With HSE06 ΔSCF on r2SCAN geometries, we obtain for a Ga atom (with a share of the trapped electrons; neighbours O at 1.94, 2.00 and 2.02 Å; nearest metal Zn at 2.40 Å; 3.71 Å from the defect) at interstitial H (charge -1; as a hydroxyl; nearest metals Ga at 2.4 Å, Ga at 2.6 Å, Ga at 2.6 Å, Ga at 2.8 Å and Zn at 2.8 Å) in amorphous Ga-Zn oxide (Ga:Zn = 5:1) (remark: not checked against measurements; a learned potential made the glass; it may ionize in a larger cell; metals trap two of the electrons, and in HSE06 such forms are almost never as stable as charge +1; includes a lasting rearrangement of the glass; without the cell's charged background, about 0.2 eV higher per unit of positive charge) a core-level Ga 2p binding-energy shift (relative to its element's mean in the defect-free film) of -1.12 eV. With r2SCAN ΔSCF, we obtain for a Ga atom (neighbours O at 1.86, 1.86 and 1.89 Å; H at 1.57 Å; nearest metal In at 2.97 Å; 1.57 Å from the defect) at an O vacancy holding one H (charge +1; as H on metal; the missing O was bonded to 2 In and 1 Ga; nearest metals Ga at 1.7 Å, In at 2.1 Å, Zn at 3.3 Å, In at 3.4 Å and In at 3.6 Å) in low-density non-crystalline InGaZnO$_4$ (mass density 4.75 g/cm³) (remark: not checked against measurements; a learned potential made the glass; includes a lasting rearrangement of the glass; without the cell's charged background, about 0.2 eV higher per unit of positive charge) a core-level Ga 2p binding-energy shift (relative to its element's mean in the defect-free film) of -0.09 eV. Calculations on Ca replacing Ga in beta-gallium oxide (charge -1, on the Ga site with 6 O at 1.94 to 2.07 Å, atom: Ga with 6 O at 1.89 to 2.07 Å, 3.1 Å from the defect) with r2SCAN ΔSCF (remark: such values missed their lab check, which had only other elements) yield a core-level Ga 2p binding-energy shift (relative to the same site in the perfect crystal) of -0.51 eV, a core-level Ga 2p binding-energy shift (relative to the mean over Ga's sites in the perfect crystal) of -0.55 eV, an initial-state part of the Ga 2p shift (relative to the same site in the perfect crystal) of -0.50 eV and a final-state (screening) part of the Ga 2p shift (relative to the same site in the perfect crystal) of -0.01 eV. Calculations on a Ga atom (with a share of the trapped electrons; neighbours O at 1.85, 1.87 and 1.98 Å; nearest metal In at 2.67 Å; 4.91 Å from the defect) at an O vacancy holding one H (charge -1; as H on metal; the missing O was bonded to 3 In and 1 Ga; nearest metals Ga at 1.7 Å, In at 2.4 Å, In at 2.6 Å, In at 2.9 Å and In at 3.4 Å) in In-Ga-Zn oxide (amorphous, 3:1:1 metal atomic ratio) with r2SCAN ΔSCF (remark: not checked against measurements; a learned potential made the glass; it may ionize in a larger cell; metals trap two of the electrons, and in HSE06 such forms are almost never as stable as charge +1; includes a lasting rearrangement of the glass; without the cell's charged background, about 0.2 eV higher per unit of positive charge) yield a core-level Ga 2p binding-energy shift (relative to its element's mean in the defect-free film) of -0.83 eV. With HSE06 ΔSCF on r2SCAN geometries, we obtain for As on N's site next to interstitial H in wurtzite GaN [P63mc] (charge +1, atom: Ga with 2 N at 1.85 Å, 1 H at 1.89 Å and 1 As at 2.27 Å, 1.9 Å from the defect) (remark: such values missed their lab check, which had only other elements) a core-level Ga 2p binding-energy shift (relative to the perfect crystal) of 1.23 eV. With HSE06 ΔSCF on r2SCAN geometries, we obtain for O replacing P in gallium phosphide (charge +1, atom: Ga with 1 O at 2.02 Å and 3 P at 2.36 to 2.40 Å, 2.0 Å from the defect) (remark: such values missed their lab check, which had only other elements) a core-level Ga 2p binding-energy shift (relative to the perfect crystal) of 0.71 eV. With LAK ΔSCF on r2SCAN geometries, we obtain for a Ga atom (neighbours O at 1.81, 1.87 and 1.93 Å; H at 1.56 Å; nearest metal Zn at 2.87 Å; 1.56 Å from the defect) at an O vacancy holding one H (charge +1; as H on metal; the missing O was bonded to 1 In, 1 Ga and 1 Zn; nearest metals Ga at 1.9 Å, Zn at 2.3 Å, In at 2.6 Å, Zn at 3.0 Å and In at 3.5 Å) in amorphous In-Ga-Zn oxide (In:Ga:Zn = 4:2:3) (remark: not checked against measurements; a learned potential made the glass; without the cell's charged background, about 0.2 eV higher per unit of positive charge) a core-level Ga 2p binding-energy shift (relative to its element's mean in the defect-free film) of 0.22 eV. Calculations on a Ga atom (neighbours O at 1.82, 1.85, 1.86 and 1.86 Å; nearest metal Zn at 2.93 Å) in amorphous gallium-zinc oxide (2:1 Ga:Zn) (non-defective cell, melt-quench realization 1) with LAK ΔSCF on r2SCAN geometries (remark: not checked against measurements; a learned potential made the glass) yield a core-level Ga 2p binding-energy shift (relative to its element's mean in the defect-free film) of -0.50 eV. Calculations on a metal with a share of the trapped electrons at interstitial H (charge -1; with two electrons trapped on metals) in amorphous gallium-zinc oxide (1:1 Ga:Zn) with HSE06 ΔSCF on r2SCAN geometries (remark: not checked against measurements; a learned potential made the glass; without the cell's charged background, about 0.2 eV higher per unit of positive charge; some sites may ionize in a larger cell; most sites include a lasting rearrangement of the glass; most sites are probably less stable than at charge +1) yield a core-level Ga 2p binding-energy shift (relative to its element's mean in the defect-free film, mean over 6 sites where that is Ga) of -0.47 eV, a core-level Ga 2p binding-energy shift (relative to its element's mean in the defect-free film, lowest of 6 sites where that is Ga) of -1.00 eV, a core-level Ga 2p binding-energy shift (relative to its element's mean in the defect-free film, highest of 6 sites where that is Ga) of -0.15 eV, a core-level Zn 2p binding-energy shift (relative to its element's mean in the defect-free film, mean over 10 sites where that is Zn) of -0.24 eV, a core-level Zn 2p binding-energy shift (relative to its element's mean in the defect-free film, lowest of 10 sites where that is Zn) of -0.79 eV and a core-level Zn 2p binding-energy shift (relative to its element's mean in the defect-free film, highest of 10 sites where that is Zn) of 0.43 eV. With HSE06 ΔSCF, we obtain for a Ga atom (bonded to 3 O at 1.78 to 1.95 Å and 1 N at 1.93 Å; bonded to the added N; 4.1 Å into the amorphous InGaZnO4 from the interface) at an O vacancy with added N (charge +2; spin moment 1 μB; 2.6 Å into the amorphous InGaZnO4 from the interface) in a stack of a-Al$_2$O$_3$ on a-InGaZnO$_4$ (remark: atoms' shifts narrowly missed their lab check; one small model of the interface; the mean of any spin-split line; includes a wider rearrangement of the stack; atoms move off their sites) a core-level Ga 2p binding-energy shift (relative to the same atom without the defect) of 0.17 eV. Calculations on a Ga atom (neighbours O at 1.80, 1.85 and 1.86 Å; H at 1.58 Å; nearest metal Zn at 2.98 Å; 1.58 Å from the defect) at an O vacancy holding one H (charge -1; as H on metal; the missing O was bonded to 3 Ga; nearest metals Ga at 1.4 Å, Zn at 2.0 Å, Ga at 2.3 Å, Zn at 3.0 Å and Ga at 3.2 Å) in In-Ga-Zn oxide (amorphous, 1:2:1 metal atomic ratio) with HSE06 ΔSCF on r2SCAN geometries (remark: not checked against measurements; a learned potential made the glass; metals trap two of the electrons, and in HSE06 such forms are almost never as stable as charge +1; without the cell's charged background, about 0.2 eV higher per unit of positive charge) yield a core-level Ga 2p binding-energy shift (relative to its element's mean in the defect-free film) of -0.24 eV. Calculations on an As vacancy in gallium arsenide (charge -1, atom: Ga with 3 As at 2.49 to 2.70 Å and 1 Ga at 2.78 Å, 2.1 Å from the defect) with PBEsol ΔSCF on r2SCAN geometries (remark: such values missed their lab check, which had only other elements; one k-point can split like atoms by about 0.3 eV) yield a core-level Ga 2p binding-energy shift (relative to the perfect crystal) of -0.48 eV. Calculations on a Ga atom (neighbours O at 1.83, 1.84 and 1.85 Å; H at 1.63 Å; nearest metal Ga at 2.75 Å; 1.63 Å from the defect) at an O vacancy holding one H (charge +1; as H on metal; the missing O was bonded to 3 Ga; nearest metals Ga at 1.8 Å, Ga at 1.8 Å, Ga at 2.2 Å, Ga at 3.5 Å and Ga at 3.9 Å) in amorphous indium-gallium oxide (1:5 In:Ga) with HSE06 ΔSCF on r2SCAN geometries (remark: not checked against measurements; a learned potential made the glass; without the cell's charged background, about 0.2 eV higher per unit of positive charge) yield a core-level Ga 2p binding-energy shift (relative to its element's mean in the defect-free film) of 0.32 eV. With LAK ΔSCF on r2SCAN geometries, we obtain for the nearest metal to an H on metal at an O vacancy holding two H (charge 0) in amorphous In-Ga-Zn oxide (In:Ga:Zn = 1:3:6) (remark: not checked against measurements; a learned potential made the glass; some sites include a lasting rearrangement of the glass) a core-level Ga 2p binding-energy shift (relative to its element's mean in the defect-free film, mean over 4 sites where that is Ga) of 0.10 eV, a core-level Ga 2p binding-energy shift (relative to its element's mean in the defect-free film, lowest of 4 sites where that is Ga) of -0.25 eV, a core-level Ga 2p binding-energy shift (relative to its element's mean in the defect-free film, highest of 4 sites where that is Ga) of 0.55 eV and a scatter (1σ) of the core-level Ga 2p binding-energy shift (over 4 sites where that is Ga) of 0.33 eV. With LAK ΔSCF on r2SCAN geometries, we obtain for a Ga atom (neighbours O at 1.83, 1.84 and 1.90 Å; H at 1.64 Å; nearest metal Zn at 2.84 Å; 1.64 Å from the defect) at an O vacancy holding two H (charge +2; as one H on metal and a hydroxyl; the missing O was bonded to 2 Ga and 1 Zn; nearest metals Ga at 1.8 Å, Ga at 1.9 Å, Zn at 2.1 Å, Ga at 2.5 Å and Ga at 3.7 Å) in In-Ga-Zn oxide (amorphous, 2:1:1 metal atomic ratio) (remark: not checked against measurements; a learned potential made the glass; without the cell's charged background, about 0.2 eV higher per unit of positive charge) a core-level Ga 2p binding-energy shift (relative to its element's mean in the defect-free film) of 0.34 eV. Calculations on a Ga atom (bonded to 4 O at 1.81 to 1.90 Å; 2.5 Å from the defect's centre; 3.3 Å into the amorphous In3GaZn2O8 from the interface) at an O vacancy (charge +2; 2.8 Å into the amorphous In3GaZn2O8 from the interface) in a stack of a-Al$_2$O$_3$ on a-In$_3$GaZn$_2$O$_8$ with PBEsol ΔSCF on HSE06 geometries (remark: atoms' shifts narrowly missed their lab check; one small model of the interface; includes a wider rearrangement of the stack; atoms move off their sites) yield a core-level Ga 2p binding-energy shift (relative to the same atom without the defect) of -0.09 eV, an initial-state part of the Ga 2p shift (relative to the same atom without the defect) of 0.08 eV and a final-state (screening) part of the Ga 2p shift (relative to the same atom without the defect) of -0.17 eV.